DFT results

bare W(110), reaction Hf(NMe2)4 → C8H23HfN4* + H* (by C-H scission; Hf(NMe2)4 = tetrakis(dimethylamido)hafnium) at a full inhibitor layer of 1,3-dimethylimidazol-2-ylidene (bound by IMe → C5H7N2* + ½ H2; 3.4 per nm²), 1.48 nm² cell, gas at 10 Pa / transition-state theory on optB88-vdW//r²SCAN+rVV10 (remark: not checked against measurements; assumes that the H is carried off; with estimated vibrations) / log10 of the net rate per site in s⁻¹ at 150 °C, for this reaction in the absence of competing ones -14.7 / log10 of the net rate per site in s⁻¹ at 250 °C, for this reaction in the absence of competing ones -13.2 / log10 of the net rate per site in s⁻¹ at 350 °C, for this reaction in the absence of competing ones -12.1